First-principles data

compound & space group & system & method & result \\
\hline
Ru$_{3}$Ir & Pmm2, No. 25 & - & WC & mean density of states in a window of roughly ±0.2 eV centred on E$_{F}$ 0.817 states/eV per atom; ⟨v$_{F}$⟩ 5.794 10⁵ m/s \\
GaCo$_{6}$InN$_{2}$ & P4/mmm, No. 123 & - & DFT-PBE & mean density of states in a window of roughly ±0.2 eV centred on E$_{F}$ 0.708 states/eV per atom; DOS spin polarization near E$_{F}$ -21.91 %; largest atomic spin magnetic moment 0.785 μB \\
Th$_{2}$Cu & I4/mcm, No. 140 & on the lattice of Th2Au & DFT-r2SCAN & mean density of states in a window of roughly ±0.2 eV centred on E$_{F}$ 1.230 states/eV per atom \\
Hf$_{3}$Zr$_{2}$Si$_{4}$N & R3m, No. 160 & - & vdW-DF & mean density of states in a window of roughly ±0.2 eV centred on E$_{F}$ 0.434 states/eV per atom \\